With r2SCAN+D3(BJ), we obtain for rock-salt LiCl (Fm-3m) (remark: doubtful) a mean distance to the nearest neighbour of 2.519 Å. Calculations on cubic perovskite KMnF3 (Pm-3m) (using the RbMnF3 cell parameters) with DFT-PBEsol yield a mean distance to the nearest neighbour of 2.278 Å and a mean distance from the K site to its 12 nearest neighbours of 2.975 Å. With DFT (LDA), we obtain for ordered Rb0.5K0.5Re2As2 (C2/m) ((010)-plane biaxial strain: +1.5%, cell clamped out of plane) a mean distance to the nearest neighbour of 2.671 Å, a shortest distance from Re to its first shell of neighbours of 2.479 Å and a longest distance from Re to its first shell of neighbours of 2.851 Å. With DFT-PBE, we obtain for ordered Sn1.5Ge0.5SiN4 (Pm) ((010)-plane biaxial strain: +1.6%, cell clamped out of plane) a mean distance to the nearest neighbour of 1.862 Å, a shortest distance from Si to its first shell of neighbours of 1.744 Å and a longest distance from Si to its first shell of neighbours of 1.855 Å. With DFT-PBEsol, we obtain for ZrO2 (P21/c) (using the TiO2 cell parameters) a mean distance to the nearest neighbour of 1.973 Å and a mean distance from the Zr site to its 7 nearest neighbours of 2.060 Å. Calculations on InSbPAs (Pmm2) ((010)-plane biaxial strain: +1.5%, cell clamped out of plane) with DFT-PBEsol yield a mean distance to the nearest neighbour of 2.689 Å, a shortest distance from P to its first shell of neighbours of 2.680 Å and a longest distance from P to its first shell of neighbours of 3.112 Å. Calculations on TaN (P63/mmc) ((11-20)-plane biaxial strain: -1.5%, cell clamped out of plane) with DFT-r2SCAN yield a mean distance to the nearest neighbour of 2.183 Å, a shortest distance from N to its first shell of neighbours of 2.183 Å and a longest distance from N to its first shell of neighbours of 2.193 Å. Calculations on Ba2SrTi3O9 (Pmm2) (-3.6% [001] uniaxial strain, lateral dimensions fixed) with DFT-PBE yield a mean distance to the nearest neighbour of 2.093 Å, a shortest distance from Sr to its first shell of neighbours of 2.695 Å and a longest distance from Sr to its first shell of neighbours of 3.428 Å. Calculations on ScFePd (Imma) (using the ScRuPd cell parameters) with DFT-PBE yield a mean distance to the nearest neighbour of 2.690 Å and a mean distance from the Fe site to its 6 nearest neighbours of 2.601 Å. With DFT-PBEsol, we obtain for Hf2NbN3 (Immm) (on the lattice of Ti2NbN3) a mean distance to the nearest neighbour of 2.123 Å and a mean distance from the Hf site to its 6 nearest neighbours of 2.127 Å. Calculations on WMoS2Te2 (P-6m2) (+1% uniaxial strain along [0001], other dimensions held) with PBE+D3(BJ) yield a mean distance to the nearest neighbour of 2.572 Å, a shortest distance from W to its first shell of neighbours of 2.704 Å and a longest distance from W to its first shell of neighbours of 2.704 Å. With DFT-PBEsol, we obtain for CuPbF6 (P-1) (shear strain of +2.25% between the [001] and [100] directions) a mean distance to the nearest neighbour of 1.972 Å, a shortest distance from F to its first shell of neighbours of 1.916 Å and a longest distance from F to its first shell of neighbours of 2.126 Å. With DFT-PBEsol, we obtain for murashkoite (FeP) ((010)-plane biaxial strain: +3%, cell clamped out of plane) a mean distance to the nearest neighbour of 2.248 Å, a shortest distance from P to its first shell of neighbours of 2.248 Å and a longest distance from P to its first shell of neighbours of 2.654 Å. With DFT-PBEsol, we obtain for Ca2TiGeN4 (I-4) ((001)-plane biaxial strain: -3%, cell clamped out of plane) a mean distance to the nearest neighbour of 1.969 Å, a shortest distance from Ti to its first shell of neighbours of 1.887 Å and a longest distance from Ti to its first shell of neighbours of 1.887 Å. With DFT-PBEsol, we obtain for ordered Sn0.5Si0.5O2 (I41md) (using the SiGeO4 cell parameters) a mean distance to the nearest neighbour of 1.736 Å and a mean distance from the Sn site to its 6 nearest neighbours of 1.938 Å. Calculations on Ti4Co7Ge6 (Im-3m) (+2.25% shear strain between [110] and [001]) with DFT-PBEsol yield a mean distance to the nearest neighbour of 2.422 Å, a shortest distance from Ti to its first shell of neighbours of 2.650 Å and a longest distance from Ti to its first shell of neighbours of 2.743 Å.